DFT results

MgAu2Sn [Pm] was studied in WC (remark: doubtful: it includes the strain energy of another functional's geometry), where its formation energy equals -0.3 eV/atom. Within DFT (r2SCAN), ordered PbGe0.5Si3.5 [Imm2, No. 44] is found to have a formation energy of 0.2 eV/atom.